Simulation summary

PBEsol, with the gap widened to HSE06's predicts that KInO2 (#194) (carriers: electrons) has an ion-clamped dielectric constant (Eg increased to the HSE06 value) of 3.5 and a static dielectric constant ε0 with a scissor correction to the HSE06 gap of 10.2. r²SCAN+rVV10 predicts that PdSnS (#198) has a static relative permittivity of 37.9. r²SCAN predicts that PtSO4 (#15) has a formation energy per atom of -0.96 eV per atom. GGA-PBEsol gives LiZrSiAs (P4/nmm) a resistivity of a square wire of width 8 nm at 300 K of 40.6 μΩ cm.